Computed values

DFT (r2SCAN) run on tetragonal As2CaCo2 (I4/mmm) finished: formation energy = -0.63 eV per atom
DFT-PBEsol run on orthorhombic GeNbSiTi (Pmmm), on the lattice of ZrTiSiGe finished: density of states within about 0.2 eV of the Fermi level = 0.677 states/eV per atom